DFT results

We ran r2SCAN meta-GGA on In$_4$Pt$_3$PdBa$_2$ [#115] and found that its plasma frequency is 4.17 eV, its root-mean-square Fermi velocity is 5.41 ×10⁵ m/s, its interconnect figure of merit ρλ is 16.1 ×10⁻¹⁶ Ω m², its minimum plasma frequency is 2.77 eV, its largest principal value of ω$_p$ is 4.71 eV and its ρ × λ (best axis) is 12.3 ×10⁻¹⁶ Ω m². When Pd$_2$CoTi [#123] is calculated with r2SCAN meta-GGA, the plasma frequency is 3.19 eV, the root-mean-square Fermi velocity is 3.52 ×10⁵ m/s, the interconnect figure of merit ρλ is 21.6 ×10⁻¹⁶ Ω m², the minimum plasma frequency is 2.92 eV, the largest principal value of ω$_p$ is 3.66 eV and the ρ × λ (best axis) is 16.4 ×10⁻¹⁶ Ω m². When NaLiBaSn [F-43m] is calculated with r2SCAN meta-GGA, the plasma frequency is 1.19 eV, the root-mean-square Fermi velocity is 4.56 ×10⁵ m/s and the interconnect figure of merit ρλ is 162 ×10⁻¹⁶ Ω m². When Zn$_2$TcZr$_3$ [#123] is calculated with r2SCAN meta-GGA, the plasma frequency is 3.38 eV, the root-mean-square Fermi velocity is 3.79 ×10⁵ m/s, the interconnect figure of merit ρλ is 17.5 ×10⁻¹⁶ Ω m², the minimum plasma frequency is 2.19 eV, the largest principal value of ω$_p$ is 3.83 eV and the ρ × λ (best axis) is 13.9 ×10⁻¹⁶ Ω m². We ran r2SCAN meta-GGA on SnAu [#139] and found that its plasma frequency is 7.96 eV, its root-mean-square Fermi velocity is 11.4 ×10⁵ m/s, its interconnect figure of merit ρλ is 9.30 ×10⁻¹⁶ Ω m², its minimum plasma frequency is 7.79 eV, its largest principal value of ω$_p$ is 8.28 eV and its ρ × λ (best axis) is 8.83 ×10⁻¹⁶ Ω m². When Zn$_2$HgAuMg$_2$Sc$_2$ [#115] is calculated with r2SCAN meta-GGA, the plasma frequency is 4.76 eV, the root-mean-square Fermi velocity is 7.25 ×10⁵ m/s, the interconnect figure of merit ρλ is 16.9 ×10⁻¹⁶ Ω m², the minimum plasma frequency is 4.35 eV, the largest principal value of ω$_p$ is 4.95 eV and the ρ × λ (best axis) is 15.6 ×10⁻¹⁶ Ω m². We ran r2SCAN meta-GGA on Mo$_2$C [#58] and found that its plasma frequency is 5.97 eV, its root-mean-square Fermi velocity is 5.47 ×10⁵ m/s, its interconnect figure of merit ρλ is 7.99 ×10⁻¹⁶ Ω m², its minimum plasma frequency is 5.17 eV, its largest principal value of ω$_p$ is 6.99 eV and its ρ × λ (best axis) is 6.01 ×10⁻¹⁶ Ω m². We ran r2SCAN meta-GGA on Fe$_2$ThSi$_2$ [#139] and found that its plasma frequency is 2.53 eV, its root-mean-square Fermi velocity is 2.84 ×10⁵ m/s, its interconnect figure of merit ρλ is 23.7 ×10⁻¹⁶ Ω m², its minimum plasma frequency is 2.17 eV, its largest principal value of ω$_p$ is 3.13 eV and its ρ × λ (best axis) is 16.6 ×10⁻¹⁶ Ω m². We ran r2SCAN meta-GGA on ZnAuCu [#107] and found that its plasma frequency is 9.04 eV, its root-mean-square Fermi velocity is 13.0 ×10⁵ m/s, its interconnect figure of merit ρλ is 7.88 ×10⁻¹⁶ Ω m², its minimum plasma frequency is 9.02 eV, its largest principal value of ω$_p$ is 9.09 eV and its ρ × λ (best axis) is 7.64 ×10⁻¹⁶ Ω m². We ran r2SCAN meta-GGA on In$_7$AuBa$_2$ [#115] and found that its plasma frequency is 4.19 eV, its root-mean-square Fermi velocity is 7.21 ×10⁵ m/s, its interconnect figure of merit ρλ is 21.2 ×10⁻¹⁶ Ω m², its minimum plasma frequency is 2.91 eV, its largest principal value of ω$_p$ is 4.70 eV and its ρ × λ (best axis) is 16.9 ×10⁻¹⁶ Ω m². We ran r2SCAN meta-GGA on Mg2Al17 [R-3m] and found that its plasma frequency is 7.23 eV, its root-mean-square Fermi velocity is 9.50 ×10⁵ m/s, its interconnect figure of merit ρλ is 9.49 ×10⁻¹⁶ Ω m², its minimum plasma frequency is 7.06 eV, its largest principal value of ω$_p$ is 7.31 eV and its ρ × λ (best axis) is 9.43 ×10⁻¹⁶ Ω m². When SnIn$_8$Ag$_2$ [#2] is calculated with r2SCAN meta-GGA, the plasma frequency is 6.02 eV, the root-mean-square Fermi velocity is 9.15 ×10⁵ m/s, the interconnect figure of merit ρλ is 13.3 ×10⁻¹⁶ Ω m², the minimum plasma frequency is 5.22 eV, the largest principal value of ω$_p$ is 6.83 eV and the ρ × λ (best axis) is 11.2 ×10⁻¹⁶ Ω m².